DFT results

compound	symmetry	case	theory	remark	result
pristine Pt(111)	-	O atom (in C5MoO5; bonded to C; O-C 1.16 Å; one of 3 alike) of the adsorbed product of the step Mo(CO)6 → Mo(CO)5* + CO*, adsorbate coverage of 0.94 per nm²	r²SCAN on r²SCAN+rVV10 geometries	the program warned about the relaxation's electronic state; the product may have lower forms	Bader atomic charge q(O) in the electronic ground state -1.12 e; QTAIM charge of O in the presence of the core hole, including the hole's charge -0.73 e; gain in QTAIM electron population of the adsorbate due to the core hole (exaggerates the charge transfer) 0.84; CLS_max − CLS_min for O 1s over like atoms (initial state) 0.19 eV
amorphous Al2O3 between TiN(001) electrodes with 5.2 more O per nm²	-	O atom (bonded to 5 Ti at 2.06 to 2.27 Å; 0.1 Å from the defect's centre; in the electrode's outer plane) at an N vacancy (in the electrode's outer plane) in a stack	DFT (r2SCAN)	one small model of the interface; the stack has a lower, rebuilt form; includes a wider rearrangement of the stack; atoms move off their sites	net atomic charge of O from Bader analysis of the ground state -1.38 e
α-cristobalite SiO2(101) surface with 4.9 single silanol groups per nm²	-	O atom (in C2H7HfO3Zn; bonded to H, Hf and Zn) of the adsorbed product of the step Hf-O-H* + ZnEt2 → Hf-O-ZnEt* + C2H6 (earlier: HfCl4 binds at O-H and loses Cl as HCl, then H2O replaces the grafted group's Cl with OH, releasing HCl (three times)), adsorbate coverage of 0.61 per nm²	r²SCAN on r²SCAN+rVV10 geometries	the product may have lower forms	Bader atomic charge q(O) in the electronic ground state -1.31 e; QTAIM charge of O in the presence of the core hole, including the hole's charge -0.79 e; gain in QTAIM electron population of the adsorbate due to the core hole (exaggerates the charge transfer) 0.16
bixbyite indium(III) oxide	-	Ga on the In site next to H at an interstitial site, charge +1, on the In site with 6 O at 2.13 to 2.23 Å, atom: O with 1 H at 0.99 Å, 3 In at 2.19 to 2.24 Å and 1 O at 2.57 Å, 1.0 Å from the defect	DFT (r2SCAN)	-	ground-state q_Bader(O) -1.32 e; Bader charge difference Δq of O (defective minus pristine crystal) -0.03 e
sapphire (aluminum oxide)	-	C on the Al site next to C on the O site, charge +3, atom: O with 1 C at 1.38 Å and 2 Al at 1.91 to 2.12 Å, 1.4 Å from the defect	DFT (r2SCAN)	-	ground-state q_Bader(O) -1.41 e; Bader charge difference Δq of O (defective minus pristine crystal) 0.26 e
Ti3AlC(001)/m-HfO2(001)/Ti3AlC(001) stack	-	O atom (bonded to 1 Al at 1.87 Å and 2 Hf at 2.02 to 2.21 Å; 1.7 Å into the monoclinic HfO2(001) from the electrode's outer plane) in a stack	DFT (r2SCAN)	one small model of the interface; the stack's own moments are left out	net atomic charge of O from Bader analysis of the ground state -1.54 e; electron gain Δn at the core-hole site (bands within ~1 eV of EF) 0.00
Ir(111), with a quarter layer of O in fcc hollows (2×2)	-	surface O atom (bonded to H, and to Si of the adsorbate; 2.1 Å above the adsorbate-free surface's top heavy atom) beside reacted SiH3 (split into Si (on Ir and O), OH (with O from the slab, with no bond to the surface) and 2 × H (on Ir)), coverage 0.98 per nm²	r²SCAN on r²SCAN+rVV10 geometries	other products may be lower	Bader atomic charge q(O) in the electronic ground state -1.44 e; QTAIM charge of O in the presence of the core hole, including the hole's charge -0.89 e
rutile stannic oxide	-	Os on the Sn site, charge state +2	DFT (r2SCAN)	-	mean Bader charge on 2 O atoms at 1.9 Å from the defect centre -1.05 e; mean Bader charge on 4 O atoms at 2.0 Å from the defect centre -1.09 e; mean Bader charge on 2 Sn atoms at 3.2 Å from the defect centre 2.56 e; mean Bader charge on 4 O atoms at 3.6 Å from the defect centre -1.27 e; mean Bader charge on 3 Sn atoms at 3.7 Å from the defect centre 2.57 e; Q_Sn (Bader, single atom at r = 3.8 Å from the defect centre) 2.57 e
2H-tungsten diselenide	P6_3/mmc, no. 194	Cl on the Se site next to O on the Se site, 2H polytype, at the measured lattice, charge +1, atom: O with 3 W at 2.06 to 2.07 Å, part of the defect	DFT (r2SCAN)	-	ground-state q_Bader(O) -1.12 e
cuprite copper(I) oxide	-	Mg on the Cu site, charge state +1	DFT (r2SCAN)	-	mean Bader charge on 2 O atoms at 1.7 Å from the defect centre -1.22 e; mean Bader charge on 2 O atoms at 2.5 Å from the defect centre -1.21 e; mean Bader charge on 2 Cu atoms at 2.9 Å from the defect centre 0.52 e; mean Bader charge on 4 Cu atoms at 3.0 Å from the defect centre 0.53 e; mean Bader charge on 2 Cu atoms at 3.2 Å from the defect centre 0.56 e; Bader charge of one Cu atom 3.4 Å from the defect center (lower value of the 2 types at that distance) 0.41 e
zincite (zinc(II) oxide)	-	Ir on the Zn site, charge state +3	DFT (r2SCAN)	-	mean Bader charge on 3 O atoms at 1.9 Å from the defect centre -1.00 e; mean Bader charge on 2 O atoms at 2.1 Å from the defect centre -1.14 e; mean Bader charge on 3 Zn atoms at 3.1 Å from the defect centre 1.27 e; mean Bader charge on 7 Zn atoms at 3.4 Å from the defect centre 1.29 e; Q_Zn (Bader, single atom at r = 5.3 Å from the defect centre) 1.23 e
GaN(10-10) with 1 ML of NH2 on Ga and 1 ML of H on N (1 ML = one per top-layer atom of that element)	-	O atom (in ClMoO2; bonded to Mo) of the adsorbed product of the step N-H* + MoO2Cl2 → N-MoO2Cl* + HCl, adsorbate coverage of 1.01 per nm²	r²SCAN on r²SCAN+rVV10 geometries	the product may have lower forms; less sure, as electrons probably drifted into a level that the hole pulls down	QTAIM charge of O in the presence of the core hole, including the hole's charge -0.52 e; gain in QTAIM electron population of the adsorbate due to the core hole (exaggerates the charge transfer) 0.39
a-Si3N4 with 4.3 NH2/nm² and 4.3 NH/nm²	-	O atom (bonded to Ru, and to Si of the surface) of intact adsorbed RuO4, adsorbate coverage of 0.86 per nm²	r²SCAN on r²SCAN+rVV10 geometries	one small patch, and a learned potential made the glass; the surface is metastable, as it has a lower form; a bond of the surface opens	Bader atomic charge q(O) in the electronic ground state -1.24 e
copper dialuminide (CuAl2)	I4/mcm, no. 140	O hopping between interstitial positions, O at the maximum of the energy profile for [001] diffusion, neighboring 3 Al	DFT (r2SCAN)	-	partial charge on oxygen from Bader analysis -1.76 e; V_Bader(O) 12.5 Å^3
IGZO (InGaZnO4)	P2/m, no. 10	W on the Ga site, Ga and Zn ordered in rows, charge +3, atom: O with 1 W at 1.79 Å and 2 Zn at 2.11 Å, 1.8 Å from the defect	DFT (r2SCAN)	-	ground-state q_Bader(O) -1.10 e; Bader charge difference Δq of O (defective minus pristine crystal) 0.20 e
zircon-type hafnium orthosilicate	-	N on the O site next to H at an interstitial site, charge 0, atom: O with 1 Si at 1.63 Å and 2 Hf at 2.14 to 2.29 Å, 2.1 Å from the defect	DFT (r2SCAN)	-	ground-state q_Bader(O) -1.49 e; Bader charge difference Δq of O (defective minus pristine crystal) -0.01 e
bare W(110)	-	O atom (bonded to 3 W of the surface) of reacted NO (split into N (on W) and O (on W)), coverage 0.88 per nm²	r²SCAN on r²SCAN+rVV10 geometries	other products may be lower	Bader atomic charge q(O) in the electronic ground state -1.16 e; QTAIM charge of O in the presence of the core hole, including the hole's charge -0.78 e; gain in QTAIM electron population of the adsorbate due to the core hole (exaggerates the charge transfer) 0.62
cubic yttria	Ia-3, no. 206	Si on the Y site next to interstitial O, defect charge +1, Y site with CN = 6, host d(Y–O) = 2.25–2.33 Å	DFT (r2SCAN)	-	Q_O (Bader, single atom at r = 4.0 Å from the defect centre) -1.46 e; Q_Y (Bader, single atom at r = 4.6 Å from the defect centre) 2.20 e
gaseous octamethylcyclotetrasiloxane (OMCTS)	-	O atom (bonded to 2 Si; one of 4 alike), isolated molecule	r²SCAN on r²SCAN+rVV10 geometries	-	Bader atomic charge q(O) in the electronic ground state -1.64 e; QTAIM charge of O in the presence of the core hole, including the hole's charge -0.92 e
OH-terminated m-HfO2(-111) (terminal OH: 2.3 nm⁻², bridging OH: 2.3 nm⁻²)	-	surface O atom (bonded to 2 Hf, and to Zr of the adsorbate; 0.6 Å below the adsorbate-free surface's top heavy atom) beside the adsorbed product of the step O-H* + ZrCl4 → O-ZrCl3* + HCl, adsorbate coverage of 0.76 per nm²	r²SCAN on r²SCAN+rVV10 geometries	the product may have lower forms	Bader atomic charge q(O) in the electronic ground state -1.27 e; QTAIM charge of O in the presence of the core hole, including the hole's charge -0.79 e
pristine Rh(111)	-	O atom (in C2CoNO3; bonded to N) of reacted Co(CO)3(NO) (split into C2CoNO3 (on Rh) and CO (on Rh)), adsorbate coverage of 1.01 per nm²	r²SCAN on r²SCAN+rVV10 geometries	other products may be lower; a charge-transfer final state, so the main line may lie higher	QTAIM charge of O in the presence of the core hole, including the hole's charge -0.45 e; gain in QTAIM electron population of the adsorbate due to the core hole (exaggerates the charge transfer) 0.99
bare AlN(10-10) surface	-	O atom (in ClMoO2; bonded to Mo) of the adsorbed product of the step MoO2Cl2 → MoO2Cl* + Cl*, adsorbate coverage of 1.08 per nm²	r²SCAN on r²SCAN+rVV10 geometries	the product may have lower forms	Bader atomic charge q(O) in the electronic ground state -0.76 e; QTAIM charge of O in the presence of the core hole, including the hole's charge -0.51 e; gain in QTAIM electron population of the adsorbate due to the core hole (exaggerates the charge transfer) 0.37
pristine Ru(0001)	-	O atom (bonded to 2 H, and to Ru of the surface) of intact adsorbed H2O, adsorbate coverage of 0.99 per nm²	r²SCAN on r²SCAN+rVV10 geometries	-	Bader atomic charge q(O) in the electronic ground state -1.24 e; QTAIM charge of O in the presence of the core hole, including the hole's charge -1.30 e; gain in QTAIM electron population of the adsorbate due to the core hole (exaggerates the charge transfer) 0.54
ordered Hf0.5Zr0.5O2	Pc, no. 7	Ga on the Hf site, ferroelectric orthorhombic phase with alternating (001) planes of Hf and Zr, q = -1	DFT (r2SCAN)	-	Q_O (Bader, single atom at r = 1.9 Å from the defect centre) -1.32 e; mean Bader charge on 2 O atoms at 2.0 Å from the defect centre -1.31 e; mean Bader charge on 2 O atoms at 2.1 Å from the defect centre -1.33 e; Q_O (Bader, single atom at r = 2.3 Å from the defect centre) -1.32 e; Q_O (Bader, single atom at r = 2.7 Å from the defect centre) -1.29 e; Q_O (Bader, single atom at r = 3.2 Å from the defect centre) -1.32 e
amorphous Al2O3 between TaN(001) electrodes with 4.8 more O per nm²	-	added O atom (bonded to 4 Ta at 2.02 to 2.05 Å; 3.3 Å into the electrode from the electrode's outer plane) at interstitial O (3.3 Å into the electrode from the electrode's outer plane) in a stack	DFT (r2SCAN)	one small model of the interface; the stack has a lower, rebuilt form; includes a wider rearrangement of the stack	net atomic charge of O from Bader analysis of the ground state -1.27 e
beta-gallium(III) oxide	C2/m, no. 12	F on the O site next to a vacant O site, charge +1, on the O site with 3 Ga at 1.84 to 1.94 Å, atom: O with 4 Ga at 1.89 to 2.06 Å, 2.6 Å from the defect	DFT (r2SCAN)	-	ground-state q_Bader(O) -1.30 e; Bader charge difference Δq of O (defective minus pristine crystal) 0.01 e
tetragonal STO	I4/mcm, no. 140	oxygen–titanium divacancy, charge -2, on the O site with 2 Ti at 1.96 Å and 4 Sr at 2.67 to 2.85 Å	DFT (r2SCAN)	-	mean Bader charge on 2 O atoms at 3.2 Å from the defect centre -1.33 e; Q_O (Bader, single atom at r = 3.3 Å from the defect centre) -1.34 e; Q_O (Bader, single atom at r = 3.4 Å from the defect centre) -1.35 e; mean Bader charge on 2 Sr atoms at 3.8 Å from the defect centre 1.62 e; Q_Ti (Bader, single atom at r = 3.9 Å from the defect centre) 2.25 e; mean Bader charge on 3 Ti atoms at 4.0 Å from the defect centre 2.25 e
MgO	Fm-3m	N on O's site next to a vacancy of O, charge -1, atom: O with 6 Mg at 2.06 to 2.15 Å, 3.0 Å from the defect	DFT (r2SCAN)	leaves out electrons in basins with no nucleus	ground-state q_Bader(O) -1.68 e; Bader charge difference Δq of O (defective minus pristine crystal) -0.01 e
monoclinic ZrO2	P21/c	Al on Zr's site next to interstitial H, charge 0	DFT (r2SCAN)	-	Q_O (Bader, single atom at r = 1.2 Å from the defect centre) -1.39 e; Q_O (Bader, single atom at r = 1.6 Å from the defect centre) -1.40 e; Q_O (Bader, single atom at r = 2.2 Å from the defect centre) -1.43 e; Q_O (Bader, single atom at r = 2.3 Å from the defect centre) -1.38 e; Q_O (Bader, single atom at r = 2.7 Å from the defect centre) -1.44 e; Q_O (Bader, single atom at r = 2.8 Å from the defect centre) -1.29 e
0.5 ML O(3-fold hollow)/Mo(110)-(2×1)	-	surface O atom (bonded to 3 Mo, and to Si of the adsorbate; 0.3 Å above the adsorbate-free surface's top heavy atom) beside the adsorbed product of the step SiMe3(NMe2) → SiMe3* + NMe2*, adsorbate coverage of 0.89 per nm²	r²SCAN on r²SCAN+rVV10 geometries	the product may have lower forms	Bader atomic charge q(O) in the electronic ground state -1.43 e; QTAIM charge of O in the presence of the core hole, including the hole's charge -0.92 e
bare Si(100), with buckled dimers (p(2×2))	-	O atom (bonded to C; O-C 1.15 Å; one of 2 alike) of intact adsorbed Co(CO)3(NO), coverage 0.85 per nm²	r²SCAN on r²SCAN+rVV10 geometries	-	Bader atomic charge q(O) in the electronic ground state -1.14 e; CLS_max − CLS_min for O 1s over like atoms (initial state) 0.38 eV
bare NiAl(110) surface	-	O atom (bonded to C; one of 4 alike) of intact adsorbed Mo(CO)6, adsorbate coverage of 1.08 per nm²	r²SCAN on r²SCAN+rVV10 geometries	at best metastable, as a reacted form is lower	Bader atomic charge q(O) in the electronic ground state -1.13 e; QTAIM charge of O in the presence of the core hole, including the hole's charge -0.73 e; gain in QTAIM electron population of the adsorbate due to the core hole (exaggerates the charge transfer) 0.92; CLS_max − CLS_min for O 1s over like atoms (initial state) 0.13 eV